DFT results

We ran DFT-HSE06 on the complex formed by Al on the Hf site and an interstitial Li atom in baddeleyite-type hafnium oxide (charge +1, spin 1/2, about C1 symmetry, nucleus: Hf with 7 O at 2.06 to 2.21 Å, 3.19 Å from the atom with the most spin) (remark: the isotropic part lacks core polarization) and found that its principal component of A(¹⁷⁷Hf) with the smallest absolute value is -7.72 MHz, its intermediate-magnitude principal value of the ¹⁷⁷Hf hyperfine tensor is -8.01 MHz and its largest-magnitude principal value of the ¹⁷⁷Hf hyperfine tensor is -9.05 MHz.